DFT results

HfV₂O₇ [#205] | r2SCAN+U+rVV10 | lowest optic-mode frequency ω_opt,min 43 cm-1 | maximum phonon frequency ω_max at Γ (with NAC) 1061 cm-1 | negative-permittivity bandwidth in the 770–1250 cm⁻¹ range 216 cm-1
BeVF4 [Cmcm] | r2SCAN+rVV10 | lowest optic-mode frequency ω_opt,min 130 cm-1